r2SCAN run on Pt6Cu5Sb (Immm), (001) surface, 17.8 Å film finished: surface energy σ = 2.07 J/m^2
r2SCAN+SOC run on Pt2YMg (110) (Fm-3m), 7.0 Å slab finished: surface energy σ = 1.13 J/m^2
r2SCAN run on CuLaGe2 (001) (Cmcm), 6.3 Å slab finished: surface energy σ = 1.07 J/m^2
PET-OMat-S (machine-learned potential) run on Hf2Co2Au (P4/mbm), (100) surface, 6.9 Å film finished: surface energy σ = 1.78 J/m^2
PBEsol run on CoIrMo2 (110) (P4/mmm), 3.8 Å slab finished: surface energy σ = 3.19 J/m^2
LDA run on VTi2Si3 (010) (Amm2), 7.5 Å slab (remark: doubtful: it includes the strain energy of another functional's geometry) finished: surface energy σ = 2.36 J/m^2
PBEsol run on Sr3Au2Sn2 (C2/m), (001) surface, 7.6 Å film finished: surface energy σ = 0.74 J/m^2
HISS run on Bi2ZnLa6 (10-10) (P-62m), 22.4 Å slab (remark: doubtful: it includes the strain energy of another functional's geometry) finished: surface energy σ = 0.72 J/m^2
HISS+SOC run on PbTe2 (001) (Pnnm), 4.7 Å slab (remark: doubtful: it includes the strain energy of another functional's geometry) finished: surface energy σ = 0.10 J/m^2
optB88-vdW run on NbCs2Cl4I2 (100) (I4/mmm), 7.7 Å slab (remark: doubtful: it includes the strain energy of another functional's geometry) finished: surface energy σ = 0.22 J/m^2
HSE06 run on MgRuO4 (P2/c), (001) surface, 12.6 Å film (remark: doubtful: it includes the strain energy of another functional's geometry) finished: surface energy σ = 0.62 J/m^2
r2SCAN+SOC run on HfZr4CN4 (Imm2), (010) surface, 6.8 Å film (remark: doubtful: it includes the strain energy of another functional's geometry) finished: surface energy σ = 1.59 J/m^2